Computed values

PET-OMat-S (machine-learned potential) gives Kᵢ[0] in trigonal KNaTeBr₆ (P312) (27-atom supercell, elemental reference states) a defect formation energy of -2.35 eV.